Calculated properties

crystal; symmetry; system; theory; result
K6Si2O7; P21/c; +1.6% uniaxial strain along [010]; r²SCAN; "longest Si bond length in the first coordination shell 1.686 angstrom; mean lateral strain ε_lat -0.555 %"
orthorhombic zinc silicon nitride; #33; +3% [010] uniaxial strain; GGA-PBE; "longest Si bond length in the first coordination shell 1.773 angstrom; mean lateral strain ε_lat -0.745 %"
Ti2V2Si3Ge; #6; +2% [010] uniaxial strain; r²SCAN; "longest Si bond length in the first coordination shell 2.781 angstrom; mean lateral strain ε_lat -0.662 %"
GeSi2O6; #21; -0.8% [100] uniaxial strain; GGA-PBE; "longest Si bond length in the first coordination shell 1.627 angstrom; mean lateral strain ε_lat 0.280 %"
ordered Ge0.5Si0.5O2; #65; (100)-plane biaxial strain: -2%; GGA-PBEsol; "longest Si bond length in the first coordination shell 1.807 angstrom; strain perpendicular to the (100) plane 0.753 %"
Ge3Si; C2/m; +1% uniaxial strain along [001]; LDA; "longest Si bond length in the first coordination shell 2.409 angstrom; mean lateral strain ε_lat -0.199 %"
SnSiGe8C2; #8; (010)-plane biaxial strain: +1.6%; GGA-PBEsol; "longest Si bond length in the first coordination shell 1.902 angstrom; strain perpendicular to the (010) plane -0.894 %"
ordered Sn0.5Si0.5O2; #5; -2% [100] uniaxial strain; GGA-PBE; "longest Si bond length in the first coordination shell 1.642 angstrom; mean lateral strain ε_lat 0.146 %"